Simulation summary

Tm2MoO6 (space group C2/c) was studied in r²SCAN shifted to the HSE06 gap, where its refractive index along the b axis at 589 nm equals 2.14, its n (λ = 589 nm, E at 7° to c) equals 2.21 and its 589 nm index of refraction with vibration direction approximately normal to (100) equals 2.26.
Na₂Ag₃F₈ (space group P1̄) was studied in r²SCAN shifted to the HSE06 gap, where its n (λ = 589 nm, E at 42° to c) equals 1.57, its 589 nm refractive index along an indicatrix axis inclined at 34° to a equals 1.68 and its 589 nm refractive index along an indicatrix axis inclined at 24° to b equals 1.80.